Computed values

Within r²SCAN+U, NbCoCs3O5 (P2_1/m) is found to have a density of 4.26 g/cm³ and an energy above competing phases of 79 meV/atom.
ThCuCsSe3 (Cmcm) was studied in PBE, where its density equals 5.83 g/cm³ and its cohesive energy equals 4.43 eV/atom.
Within r2SCAN, AgCs3Se2 (R-3c) is found to have a density of 4.07 g/cm³, an energy above competing phases of -29 meV/atom and a cohesive energy of 2.74 eV/atom.
CrYbTeO6 (P2_12_12) was studied in r²SCAN+U, where its density equals 6.97 g/cm³ and its energy above competing phases equals 13 meV/atom.
Li2NiTcO4 (P2/c) was studied in r²SCAN+U, where its density equals 5.28 g/cm³.
AgCoF5 (C2/c) was studied in r2SCAN, where its density equals 4.60 g/cm³ and its cohesive energy equals 3.52 eV/atom.
Within r²SCAN+rVV10, PdRhS2I2 (C2/m) is found to have a density of 5.93 g/cm³, an energy above competing phases of 48 meV/atom and a cohesive energy of 3.60 eV/atom.
In experiments on CsIO4 (Pnma), the density is 4.259 g/cm³ (288 K). Within r2SCAN, CsIO4 (Pnma) is found to have a density of 4.22 g/cm³, an energy above competing phases of 108 meV/atom and a cohesive energy of 2.96 eV/atom.